First-principles data

crystal, theory, remark, activation energy (Ea) relative to the adsorbed reactant state [eV], apparent activation energy relative to the gas-phase reactant [eV]
dissociation of adsorbed CH3CCH into adsorbed CH2CCH and H on Mo(321), rev-vdW-DF2, this method missed its lab check, 0.50, -3.23